Calculated properties

hybrid DFT (HSE06) predicts that Er on Al's site in zinc-blende AlAs (space group F-43m) has an only thermodynamically stable charge state of 0.00 e.
DFT (r2SCAN) predicts that an O-O dimer formed by self-trapped holes (peroxide, defect charge +2) in an amorphous oxide with cation ratio In:Ga:Zn = 1:1:4 (within a few angstroms of a valence-band-edge oxygen atom, originally with zinc neighbors at 1.87, 1.94 and 1.96 Å, Fermi energy at the conduction band edge, with respect to the perfect film) (remark: a learned potential made the glass; not checked against measurements, and a related check on crystals missed; one site in one model) has an energy required to form the defect in charge state +2 of 2.42 eV.
hybrid DFT (HSE06) gives substitutional Be on the C site (Be_C) in 4H-silicon carbide (space group #186) (at the k site of the C sublattice, magnetization 0 μB (charge state +2) and 1 μB (charge state +1), metastable geometry in charge state +1) (remark: it has rearranged away from the named sites; one charge is never the lowest (negative U); from an extrapolated curve; such barriers missed their lab check, and real ones can be far lower) an E_b,n (classical, CC diagram, q = +2 before capture) of 1.08 eV.
DFT (PBEsol) predicts that MoAl12 (space group #204) (r2SCAN-optimized geometry) has a ρ₀ × λ, isotropic constant electron mean free path of 21.5 ×10⁻¹⁶ Ω m².
RPBE//rev-vdW-DF2 gives SiClF2(ads) → SiClF(ads) + F(ads) on Si-terminated TaSi2(10-12) (remark: not checked against measurements) a reaction energy with each species adsorbed separately of 0.27 eV.
ωB97M-V/SMD//B3LYP-D4 with no outer waters predicts that the aqueous conversion of [Ni(C2H4NO2)2(H2O)2] (octahedral, triplet, ligand bound by 2 amine N and 2 carboxyl O) to [Ni(C2H4NO2)2] (square planar, singlet, ligand bound by 2 amine N and 2 carboxyl O) (balanced by liquid water; ligand, in any protonation state: glycinate) (remark: not checked against measurements) has a standard ΔG at 25 °C of 46.3 kJ/mol.
binary-encounter-Bethe (BEB) theory on Hartree-Fock orbitals with an ωB97M-V threshold gives gaseous WF3(NH2) (name: amidotrifluorotungsten) (remark: not checked against measurements; Hartree-Fock's electronic state may differ from DFT's) an ionization rate constant K_iz for Maxwellian electrons at T_e = 2 eV of 2.1e-16 m³/s, an ionization rate constant K_iz for Maxwellian electrons at T_e = 3 eV of 1.5e-15 m³/s, an ionization rate constant K_iz for Maxwellian electrons at T_e = 5 eV of 9.1e-15 m³/s and an ionization rate constant K_iz for Maxwellian electrons at T_e = 10 eV of 5e-14 m³/s.
RPBE predicts that YAu (space group Cmcm) (axes a < c < b) has an a of 3.797 Å, a unit cell dimension b of 11.092 Å and a c of 4.723 Å.
LC-ωPBE-D3(BJ)/SMD//B3LYP-D4 with no outer waters predicts that the aqueous conversion of [Co(NH3)3(H2O)3]²⁺ (octahedral, quartet) to [Co(NH3)3(H2O)3]²⁺ (octahedral, doublet) (remark: not checked against measurements) has a standard ΔG at 25 °C of 23.2 kJ/mol.
B2GP-PLYP-D3(BJ)//ωB97X-D3(BJ) gives the gas-phase dissociative ionization e⁻ + Mg(vinyl)Cl → MgCl + C2H3⁺ + 2 e⁻ (remark: not checked against measurements) a 0 K thermochemical threshold energy of 11.57 eV.
DFT (PBEsol) predicts that the solute element Si at the (110)-oriented free surface of Mo (molybdenum) (space group #229) (surface: vicinal (5 4 -1), unreconstructed, step direction: [1-11], terrace width: 11.5 Å, coverage: 1 Si per 8.1 Å of step, site: step-attached adatom) has a vertical distance above the unrelaxed step edge of -0.32 Å, an in-plane offset Δx from the unrelaxed step edge in the step-down direction of 2.37 Å and a shortest silicon-molybdenum distance of 2.49 Å.
hybrid DFT (HSE06) gives (Zn, Zr)-codoped w-Al0.75Sc0.25N with Zn on 4.17% and Zr on 4.17% of cation sites (unstressed, disorder represented by a single Al32Sc12Zr2Zn2N48 quasirandom cell) a longitudinal bulk acoustic wave velocity along the c axis, open circuit of 8.79 km s⁻¹.